We ran r2SCAN meta-GGA on a N interstitial defect (N(i)) in bixbyite diindium trioxide (spin-polarized, total moment 1 μB at charge state +2 and 2 μB at charge state +1) (remark: this method missed its lab check) and found that its transition level above valence band (+2/+1) is 1.12 eV and its transition level below conduction band (+2/+1) is 0.55 eV.
When an Au-for-Ca substitution (AuCa) in cubic calcium difluoride (Fm-3m) is calculated with r2SCAN with HSE06 band edges (remark: spin-orbit coupling matters here, and is left out; less sure for a partly filled d or f shell; an unsure finite-size correction; the host's gap may be too narrow; this method missed its lab check), the transition level above valence band (-1/-3) is 6.97 eV and the transition level below conduction band (-1/-3) is 2.47 eV.
When a Fe-for-Si substitution (FeSi) in 3C-carborundum (F-43m) (spin-polarized, total moment 4 μB at charge state 0 and 5 μB at charge state -1) is calculated with DD-r2SCAN, the transition level above valence band (0/-1) is 1.12 eV and the transition level below conduction band (0/-1) is 1.49 eV.
We ran DD-r2SCAN on N on O's site in anatase TiO2 (I41/amd) (net spin 2 μB at charge +3 and 1 μB at charge +2, in a metastable form at charge +3) (remark: one charge is never the lowest (negative U)) and found that its transition level above valence band (+3/+2) is 1.46 eV and its transition level below conduction band (+3/+2) is 2.51 eV.